BTe3O3F15 (P63/m), -1.5% biaxial strain in the (0001) plane | r2SCAN | electron effective mass 1.13 m₀
Cr2O3 (Immm), spins parallel | PBEsol | magnetic moment 1.2 μB per atom